First-principles data

[PBEsol] CdTiP2 (R3m) (remark: doubtful): hole mass (harmonic mean over directions) = 0.794 m_e
[r²SCAN] AlF₆FeLi (#150): largest spin moment on one atom = 3.720 μB
[LDA] AlCoCu₂ (#166): density of states within about 0.2 eV of the Fermi level = 0.768 states/eV per atom, mean Fermi velocity = 3.234 10⁵ m/s, spin polarisation near the Fermi level = -47.60 %, largest spin moment on one atom = 1.476 μB
[PBE] InGaSe2 (I222), +1.5% biaxial strain in the (001) plane, other dimensions held (remark: doubtful: the gap is so narrow that the bands may be crossed or inverted): computed band gap = 0.11 eV
[PET-OMat-S (machine-learned potential)] SrRuO3 (Pnma), +2.4% biaxial strain in the (100) plane: energy relative to the unstrained cell = 11.47 meV/atom, mean in-plane stress, positive in tension = 5.918 GPa
[AM05] delta-LiV2O5 (Cmcm): formation energy = -2.40 eV/atom
[PBEsol] ordered PbHgS₁.₅Se₀.₅ (#156), at a pressure of 1.5 GPa (remark: doubtful: the gap is so narrow that the bands may be inverted): mean electron effective mass = 0.12 m_e
[optB86b-vdW] ordered Si₀.₅Ge₀.₃Sn₀.₂ (#160), uniaxial [0001] strain of -1.2%: density of states within about 0.2 eV of the Fermi level = 0.038 states/eV per atom
[PBE] GePd₂ (#194): density of states within about 0.2 eV of the Fermi level = 0.597 states/eV per atom
[LDA] ordered In₀.₇₅Ga₀.₂₅Sb₀.₂₅As₀.₇₅ (#160), biaxial ε∥ = +0.5%, (0001) plane: volume = 27.9 Å³/atom
[r2SCAN+D3(BJ)] B₃GaN₄ (#44), at a pressure of 3 GPa (remark: doubtful): hole mass (harmonic mean over directions) = 0.741 m_e
[PBE] Cl₄CuFe, ultrathin sheet, in-plane εxx = εyy = -0.5%: density of states within about 0.2 eV of the Fermi level = 0.577 states/eV per atom, spin polarisation near the Fermi level = -97.35 %, largest spin moment on one atom = 3.796 μB, energy relative to the unstrained cell = 0.239 meV/atom, mean in-plane stress, positive in tension = -0.190 N/m
[HSE06] SeSnTe, ultrathin sheet, in the unit cell of MoSeTe (remark: doubtful: this k-mesh is coarse for a metal): work function = 5.73 eV
[PBE] Ti2SiGe (Pmmm), +3% biaxial strain in the (001) plane: density of states within about 0.2 eV of the Fermi level = 0.571 states/eV per atom, mean Fermi velocity = 4.334 10⁵ m/s, energy relative to the unstrained cell = 13.18 meV/atom, mean in-plane stress, positive in tension = 3.886 GPa
[PBEsol] BiIn₂LaO₆ (#164): computed band gap = 1.49 eV
[PET-OMat-S (machine-learned potential)] L12 FePd₃, biaxial ε∥ = +2.4%, (001) plane: volume = 14.9 Å³/atom
[PBE+U] B₄Mg₃Mn₃O₁₂ (#146): lattice constant a = 8.361 Å, lattice constant c = 12.55 Å
[PET-OMAD-S (machine-learned potential)] YOs4Sb12 (Im-3): shear modulus (Hill average) = 43.97 GPa, Young's modulus (Hill average) = 114.6 GPa, elastic constant C11 = 186.7 GPa, elastic constant C12 = 51.96 GPa, elastic constant C44 = 32.82 GPa, Poisson's ratio (Hill average) = 0.303
[PBEsol] CrMg₂O₈Se (#38), in the unit cell of Mg₂CrWO₈: mean distance to the nearest neighbour = 1.723 Å, mean distance from the Se site to its 4 nearest neighbours = 1.671 Å
[GW (G₀W₀@PBE)] GaAs (gallium(III) arsenide), biaxial ε∥ = -1%, (110) plane: computed smallest direct gap = 1.422 eV; vs lab value: unstrained GaAs (F-43m): band gap 1.42 eV (300 K, bulk)
[SevenNet-l3i5 (machine-learned potential)] RuCo2Ni3Si3 (Amm2) (remark: doubtful: it relaxed to a cell whose proportions differ from the given one's by over 8%): lowest optical phonon at the zone centre (negative if imaginary) = 108.2 cm⁻¹
[MACE-MPA-0 (machine-learned potential)] AlAu₃Th₂ (#187): formation energy = -0.66 eV/atom
[PBEsol] Al5P3As2 (I-4m2): computed smallest direct gap = 1.459 eV
[PW91] cubic PTO: computed smallest direct gap = 1.675 eV